{"compound": "rhombohedral Sc₂YAlO₆", "space_group": "R3, #146", "method": "PBE", "average volume per atom [A^3/atom]": 11.5}